HfO2 (space group Pca21), Ti on Hf's site, charge -1, spin 1/2, about C1 symmetry, nucleus: Ti with 7 O at 2.03 to 2.39 Å, part of the defect and with the most spin
functional: DFT-HSE06
remark: transition-metal guests' couplings missed their lab check; much of the isotropic part may be the PAW potential's error; the electron may be partly the host's own; the orbital term is left out, and may be large
smallest-magnitude principal value of the ⁴⁷Ti hyperfine tensor: 20.4 MHz
⁴⁷Ti principal hyperfine coupling constant (intermediate in magnitude): 32.7 MHz
largest-magnitude principal value of the ⁴⁷Ti hyperfine tensor: 80.1 MHz
core-polarization contribution to the ⁴⁷Ti isotropic hyperfine coupling: 62.1 MHz